The (010) surface of Pt2SeTe3 (Cm) (4.0 Å film) was studied in r²SCAN (remark: doubtful: it includes the strain energy of another functional's geometry), where its surface energy per unit area equals 0.57 J m-2.
Within r²SCAN+D4, the (0 1 0) surface of CsNC (Amm2) (film 11.5 angstroms in thickness) is found to have a surface energy per unit area of 0.18 J m-2.
The (0 0 1) surface of ZnPt (P213) (film 7.3 angstroms in thickness) was studied in GGA-PBE (remark: doubtful: it includes the strain energy of another functional's geometry), where its surface energy per unit area equals 1.26 J m-2.
The (010) surface of In4GaPAs4 (Imm2) (8.4 Å film) was studied in SevenNet-0 (machine-learned potential), where its surface energy per unit area equals 0.43 J m-2.
Within GGA-PBE, the (11-20) surface of Hg2SSe (P3m1) (4.3 Å film) is found to have a surface energy per unit area of 0.08 J m-2.
Within GGA-PBEsol, the (1 1 0) surface of C11b TaNi2 (film 6.7 angstroms in thickness) (remark: doubtful: it includes the strain energy of another functional's geometry) is found to have a surface energy per unit area of 2.68 J m-2.
The (1 1 0) surface of NaAgO (F-43m) (film 4.0 angstroms in thickness) was studied in PBE+D3(BJ) (remark: doubtful: it includes the strain energy of another functional's geometry), where its surface energy per unit area equals 0.60 J m-2.
The (1 0 0) surface of HfTa4C5 (C2/m) (film 18.3 angstroms in thickness) was studied in GGA-PBEsol, where its surface energy per unit area equals 3.91 J m-2.
Within GGA-PBE, the (001) surface of Co2AlBi (P21) (5.0 Å film) is found to have a surface energy per unit area of 0.74 J m-2.
Within SevenNet-0 (machine-learned potential), the (11-20) surface of GaAlAsSb (P3m1) (film 8.5 angstroms in thickness) is found to have a surface energy per unit area of 0.38 J m-2.
Within PET-MAD-S 1.6 (machine-learned potential), the (0 1 0) surface of Si5C3 (Cm) (film 4.8 angstroms in thickness) is found to have a surface energy per unit area of 1.36 J m-2.
Within RPBE, the (1 0 0) surface of In2PBr (Pmn21) (film 6.2 angstroms in thickness) (remark: doubtful: it includes the strain energy of another functional's geometry) is found to have a surface energy per unit area of 0.11 J m-2.
The (10-10) surface of NaHg2 (P6/mmm) (film 17.9 angstroms in thickness) was studied in r²SCAN (remark: doubtful: it includes the strain energy of another functional's geometry), where its surface energy per unit area equals 0.55 J m-2.
Within r²SCAN, the (11-20) surface of BaSnF6 (R-3) (film 7.6 angstroms in thickness) (remark: doubtful: it includes the strain energy of another functional's geometry) is found to have a surface energy per unit area of 0.26 J m-2.
Within LAK, the (11-20) surface of CaGaGeH (P3m1) (film 8.3 angstroms in thickness) (remark: doubtful: it includes the strain energy of another functional's geometry) is found to have a surface energy per unit area of 0.74 J m-2.
The (100) surface of orthorhombic ZnSiN2 (Pna21) (13.1 Å film) was studied in MACE-MPA-0 (machine-learned potential), where its surface energy per unit area equals 1.88 J m-2.
The (1 1 0) surface of Fe3Co2Ni (P4/mmm) (film 6.0 angstroms in thickness) was studied in EAM (force field), where its surface energy per unit area equals 1.70 J m-2.
The (11-20) surface of Li4NCl (R-3m) (film 5.4 angstroms in thickness) was studied in PET-MAD-S 1.6 (machine-learned potential), where its surface energy per unit area equals 0.54 J m-2.
Within LDA, the (11-20) surface of InScO3 (R3c) (film 10.9 angstroms in thickness) (remark: doubtful: it includes the strain energy of another functional's geometry) is found to have a surface energy per unit area of 1.65 J m-2.
The (1 0 0) surface of Al4N3F3 (C2) (film 12.2 angstroms in thickness) was studied in PET-MAD-S 1.6+D3(BJ) (machine-learned potential), where its surface energy per unit area equals 2.17 J m-2.
The (11-20) surface of RuRh (R-3m) (film 4.0 angstroms in thickness) was studied in MACE-MPA-0 (machine-learned potential), where its surface energy per unit area equals 2.62 J m-2.
Within GGA-PBEsol, the (10-11) surface of Au4Ag (R-3m) (film 9.9 angstroms in thickness) is found to have a surface energy per unit area of 1.18 J m-2.
Within WC, the (1 1 0) surface of LT-TiPtGe (film 10.4 angstroms in thickness) (remark: doubtful: it includes the strain energy of another functional's geometry) is found to have a surface energy per unit area of 2.15 J m-2.
The (11-20) surface of Na6SbBi (P-6m2) (film 8.1 angstroms in thickness) was studied in PBE+D3 (remark: doubtful: it includes the strain energy of another functional's geometry), where its surface energy per unit area equals 0.55 J m-2.
Within rSCAN, the (11-20) surface of Al3NPAs (P3m1) (7.3 Å film) (remark: doubtful: it includes the strain energy of another functional's geometry) is found to have a surface energy per unit area of 0.40 J m-2.
Within r²SCAN, the (001) surface of AlTaO4 (P2/c) (7.3 Å film) is found to have a surface energy per unit area of 1.79 J m-2.
Within GGA-PBEsol, the (11-20) surface of Ti2CN (R-3m) (film 9.0 angstroms in thickness) is found to have a surface energy per unit area of 3.53 J m-2.
The (0 1 0) surface of CsGaSe3 (P21/c) (film 6.4 angstroms in thickness) was studied in vdW-DF-cx (remark: doubtful: it includes the strain energy of another functional's geometry), where its surface energy per unit area equals 0.23 J m-2.
Within GGA-PBE, the (1 0 0) surface of PbGeSSe (Pmn21) (film 10.2 angstroms in thickness) is found to have a surface energy per unit area of 0.28 J m-2.
Within PET-OMAD-S (machine-learned potential), the (1 0 0) surface of La2Bi (I4/mmm) (film 4.6 angstroms in thickness) is found to have a surface energy per unit area of 0.61 J m-2.
Within GGA-PBEsol, the (0 0 1) surface of Cs2Te (Pnma) (film 11.4 angstroms in thickness) is found to have a surface energy per unit area of 0.17 J m-2.
Within r²SCAN+D3(BJ)-ATM, the (11-20) surface of Ga2BSbAs2 (P3m1) (7.8 Å film) is found to have a surface energy per unit area of 0.85 J m-2.